Simulation summary

Ba$_{3}$Ta$_{2}$Se$_{8}$ (barium tantalum selenide) [P2, monoclinic] | r2SCAN+rVV10 | Ba 5p PDOS per atom integrated over occupied states 6.0 | VBM-referenced center of mass of the occupied Ba 5p partial DOS -13.07 eV | Ta 5d PDOS per atom integrated over occupied states 3.7 | Se 4p PDOS per atom integrated over occupied states 4.8 | VBM-referenced center of mass of the occupied Se 4p partial DOS -2.44 eV
LiSi$_{2}$N$_{3}$ [Cmc2$_{1}$, orthorhombic] | DFT (r2SCAN) | Si 3p PDOS per atom integrated over occupied states 1.1 | VBM-referenced center of mass of the occupied Si 3p partial DOS -4.82 eV | N 2p PDOS per atom integrated over occupied states 4.6 | VBM-referenced center of mass of the occupied N 2p partial DOS -3.24 eV
Cu4Zn5Al [C2/m] | DFT (r2SCAN) | Cu 3d PDOS per atom integrated over occupied states 9.8 | occupied Cu 3d band centre relative to E$_{F}$ -3.66 eV | Zn 3d PDOS per atom integrated over occupied states 10 | occupied Zn 3d band centre relative to E$_{F}$ -7.69 eV | Al 3p PDOS per atom integrated over occupied states 3.1 | occupied Al 3p band centre relative to E$_{F}$ -3.99 eV
ZnIn$_{2}$Cl$_{2}$F$_{2}$ [C2/m, monoclinic] | r2SCAN+rVV10 | Zn 3d PDOS per atom integrated over occupied states 10 | VBM-referenced center of mass of the occupied Zn 3d partial DOS -6.56 eV | In 5s PDOS per atom integrated over occupied states 1.7 | VBM-referenced center of mass of the occupied In 5s partial DOS -2.53 eV | In 5p PDOS per atom integrated over occupied states 0.7 | VBM-referenced center of mass of the occupied In 5p partial DOS -3.75 eV
Ba2AlSbTe5 [Pnma] | r2SCAN+rVV10 | Ba 5p PDOS per atom integrated over occupied states 6.0 | VBM-referenced center of mass of the occupied Ba 5p partial DOS -12.92 eV | Al 3p PDOS per atom integrated over occupied states 2.0 | Sb 5s PDOS per atom integrated over occupied states 1.9 | VBM-referenced center of mass of the occupied Sb 5s partial DOS -8.43 eV | Sb 5p PDOS per atom integrated over occupied states 2.8
intermetallic ZrNi$_{2}$Zn [P6$_{3}$/mmc, hexagonal] | DFT (r2SCAN) | Zr 4d PDOS per atom integrated over occupied states 3.3 | occupied Zr 4d band centre relative to E$_{F}$ -2.47 eV | Ni 3d PDOS per atom integrated over occupied states 8.9 | occupied Ni 3d band centre relative to E$_{F}$ -2.04 eV | Zn 3d PDOS per atom integrated over occupied states 9.9 | occupied Zn 3d band centre relative to E$_{F}$ -7.33 eV
intermetallic CaPd$_{5}$In$_{7}$ [Imm2, orthorhombic] | DFT (r2SCAN) | Pd 4d PDOS per atom integrated over occupied states 9.4 | occupied Pd 4d band centre relative to E$_{F}$ -3.05 eV | In 5s PDOS per atom integrated over occupied states 1.1 | occupied In 5s band centre relative to E$_{F}$ -5.72 eV | In 5p PDOS per atom integrated over occupied states 2.1 | occupied In 5p band centre relative to E$_{F}$ -3.28 eV
intermetallic Ca$_{3}$PdGa$_{3}$Sn$_{2}$ [P$\bar{6}$2m, hexagonal] | DFT (r2SCAN) | Sn 5s PDOS per atom integrated over occupied states 1.5 | occupied Sn 5s band centre relative to E$_{F}$ -7.23 eV | Sn 5p PDOS per atom integrated over occupied states 3.4 | occupied Sn 5p band centre relative to E$_{F}$ -2.01 eV
Cs$_{5}$Tl$_{2}$Br$_{12}$ (cesium thallium bromide) [P$\bar{1}$, triclinic] | r2SCAN+rVV10 | Cs 5p PDOS per atom integrated over occupied states 6.0 | VBM-referenced center of mass of the occupied Cs 5p partial DOS -7.10 eV | Tl 6s PDOS per atom integrated over occupied states 1.1 | VBM-referenced center of mass of the occupied Tl 6s partial DOS -6.64 eV | Tl 6p PDOS per atom integrated over occupied states 1.4 | Br 4p PDOS per atom integrated over occupied states 5.5
CoRh4Pt5 [Pmmm] | DFT (r2SCAN) | Co 3d PDOS per atom integrated over occupied states 7.6 | occupied Co 3d band centre relative to E$_{F}$ -2.85 eV | Rh 4d PDOS per atom integrated over occupied states 8.2 | occupied Rh 4d band centre relative to E$_{F}$ -2.81 eV | Pt 5d PDOS per atom integrated over occupied states 8.9 | occupied Pt 5d band centre relative to E$_{F}$ -3.82 eV
AgCoScF$_{6}$ (silver cobalt scandium fluoride) [P$\bar{3}$1c, trigonal] | r2SCAN+U | F 2p PDOS per atom integrated over occupied states 5.7 | VBM-referenced center of mass of the occupied F 2p partial DOS -4.38 eV
C$_{5}$H$_{9}$LuN$_{2}$O$_{8}$ [C222$_{1}$, orthorhombic] | r2SCAN+rVV10 | N 2p PDOS per atom integrated over occupied states 4.1 | VBM-referenced center of mass of the occupied N 2p partial DOS -5.22 eV | H 1s PDOS per atom integrated over occupied states 0.7 | VBM-referenced center of mass of the occupied H 1s partial DOS -5.97 eV | Lu 5d PDOS per atom integrated over occupied states 1.2 | VBM-referenced center of mass of the occupied Lu 5d partial DOS -4.08 eV